{"compound": "orthorhombic IrBiS", "space_group": "Pca2_1", "method": "PBEsol", "hole effective mass (harmonic mean over directions) [m_e]": 0.464, "G_VRH [GPa]": 80.08, "E_VRH [GPa]": 203.3, "Hill-averaged Poisson ratio": 0.270, "polycrystalline longitudinal sound velocity [km/s]": 4.524}
{"compound": "K2TeI4", "space_group": "I4/mmm", "method": "AM05", "hole effective mass (harmonic mean over directions) [m_e]": 3.490}
{"compound": "CsO4I", "space_group": "I41/amd", "method": "PBEsol", "hole effective mass (harmonic mean over directions) [m_e]": 4.084}
{"compound": "Cd4ZnHgTe6", "space_group": "P1", "method": "PBEsol", "hole effective mass (harmonic mean over directions) [m_e]": 0.104, "formation energy referenced to the Cc phases of Cd2HgTe3 and Cd2ZnTe3 [meV per atom]": 2.118}
{"compound": "V2CdCl6", "space_group": "C2/m", "method": "r2SCAN", "remark": "not the ground state; doubtful", "hole effective mass (harmonic mean over directions) [m_e]": 5.411}
{"compound": "BaMg2PNO8", "space_group": "P3", "method": "r2SCAN", "remark": "doubtful", "hole effective mass (harmonic mean over directions) [m_e]": 2.849}
{"compound": "monoclinic Ca2PbBr6", "space_group": "C2/m", "method": "rVV10", "remark": "doubtful", "hole effective mass (harmonic mean over directions) [m_e]": 1.396}
{"compound": "orthorhombic In3Al2PAs4", "space_group": "Imm2", "method": "PBEsol", "hole effective mass (harmonic mean over directions) [m_e]": 0.109, "G_VRH [GPa]": 31.96, "E_VRH [GPa]": 82.27, "Hill-averaged Poisson ratio": 0.287, "empirically predicted hardness H_V [GPa]": 4.827}
{"compound": "Na6H2Cl3F", "space_group": "Cm", "method": "HSEsol", "hole effective mass (harmonic mean over directions) [m_e]": 2.191, "formation energy referenced to the P-3m1 phases of Na3HF2 and Na3HCl2 [meV per atom]": 30.68}
{"compound": "rhombohedral InAl4P4As", "space_group": "R3m", "method": "PBEsol+D3(BJ)", "hole effective mass (harmonic mean over directions) [m_e]": 0.326}
{"compound": "tetragonal Ga2Al3As3Sb2", "space_group": "I-4m2", "method": "r2SCAN", "hole effective mass (harmonic mean over directions) [m_e]": 0.185}
{"compound": "monoclinic Al3Ga5C6", "space_group": "Pm", "method": "HLE16", "hole effective mass (harmonic mean over directions) [m_e]": 0.509, "median optical excitation energy [eV]": 5.379}
{"compound": "Cd2ZnHg3S5Te", "space_group": "P1", "method": "PBEsol", "remark": "doubtful: the gap is so narrow that the bands may be inverted", "hole effective mass (harmonic mean over directions) [m_e]": 0.089}
{"compound": "monoclinic Cd2Zn4S2Te3Se", "space_group": "Cm", "method": "mTASK", "hole effective mass (harmonic mean over directions) [m_e]": 0.313}
{"compound": "monoclinic Al4Te3S3", "space_group": "Cm", "method": "PBEsol", "remark": "doubtful", "hole effective mass (harmonic mean over directions) [m_e]": 0.894}
{"compound": "In2Sb4O8BrCl", "space_group": "I4/mmm", "method": "r2SCAN", "hole effective mass (harmonic mean over directions) [m_e]": 0.733, "median optical excitation energy [eV]": 6.187}